DFT results

Crystal  Symmetry  Case  Functional  Remark  Result
Ga5N4Sb  I-4m2  -  MACE-MPA-0 (machine-learned potential)  doubtful: it relaxed to a cell whose proportions differ from the given one's by over 8%  modulus of rigidity (Hill average) 16.28 GPa; VRH Young's modulus 45.78 GPa; elastic stiffness c11 160.5 GPa; elastic stiffness c12 29.54 GPa; elastic stiffness c13 61.90 GPa; elastic stiffness c33 104.8 GPa
Zn3Cd2S4Se  Imm2, #44  -  Stillinger-Weber (force field)  without LO-TO splitting  highest optical phonon frequency at Γ 450 1/cm
ZnPbSe2  Cm, #8  -  PBEsol  without LO-TO splitting  highest optical phonon frequency at Γ 221 1/cm
ZrIn2F6  C2/m, #12  -  SCAN+rVV10  -  calculated direct band gap 3.363 eV
BiSb3O8  C2  -  PBEsol  doubtful  mh* (harmonic average over directions) 2.973 m0
KRb2At3  P-3m1, #164  -  PBEsol  -  enthalpy of formation -1.44 eV per atom
MoNa2Br6  R-3, #148  -3% axial strain in the [11-20] direction  HSE06  -  magnetization M 0.22 Bohr magnetons per atom
Mn2MoO6  P-31m, #162  -  HSE06  -  maximum spin magnetic moment on a single atom 2.902 μB
Ni6VTiSc4  C2/m, #12  -  BEEF-vdW  -  DOS near EF (about ±0.4 eV) 0.993 states/eV per atom
ZnPd5V  P4/mmm, #123  -  PBEsol  without LO-TO splitting  highest optical phonon frequency at Γ 258 1/cm
LiK5O2Po  P4/mmm, #123  -  PBEsol  doubtful  εs 8.0
CdMgSi2P4  I-4, #82  -  TASK  -  mh* (harmonic average over directions) 0.397 m0